Simulation summary

## Pb4Sn2SeSTe4 (Cm)
SOGGA11-X results
remark: doubtful: it includes the strain energy of another functional's geometry
energy of mixing from Pb2SnSeTe2 and Pb2SnSTe2 in the P3m1 structure: 0.784 meV/atom